Calculated properties

crystal & symmetry & theory & result \\
\hline
HfMg$_3$Sc$_6$Ti$_2$ & Cmmm & r2SCAN & Ti–neighbour distance averaged over the 12 closest atoms 3.112 Å \\
Hf3Ti5In2 & C2 & r2SCAN & Ti–neighbour distance averaged over the 12 closest atoms 3.017 Å; Hf–neighbour distance averaged over the 12 closest atoms 3.033 Å \\